Computed values

Si solute at the Σ11 (332)/[1-10] symmetrical tilt grain boundary of bcc W, one solute per 0.94 nm² of boundary area / GGA-PBEsol (remark: the same calculation in r2SCAN missed its lab check) / solute binding energy at the most stable site relative to a substitutional site in bulk W, negative if bound -1.09 eV